Calculated properties

Compound  Space group  Theory  Remark  Enthalpy of mixing ΔH_mix from the Amm2 end members CoPtNi3Al3 and RuPtNi3Al3 [meV/atom]
Al6 Co1 Ni6 Pt2 Ru1  Imm2  DFT-LDA  doubtful: it includes the strain energy of another functional's geometry  1.259